Calculated properties

Formula & System & Functional & Remark & Reacting C-Cl distance at the transition state [angstrom] & Reacting Mo-O distance at the transition state [angstrom] & Reacting C-O distance at the transition state [angstrom] & Reacting Mo-Cl distance at the transition state [angstrom] \\
\hline
a-Al2O3 slab with 7.2 surface OH per nm² & reaction O-[C2H5]* + MoCl5 → O-MoCl4* + [C2H5]Cl at a full inhibitor layer of iodoethane (bound by EtI + H* → C2H5* + HI; 4.5 per nm²), less one molecule per cell,, surface cell area 1.11 nm² & r²SCAN+rVV10 & one patch of a glass that a learned potential made; the slab has a lower form & 3.01 & 1.83 & 2.52 & 2.35 \\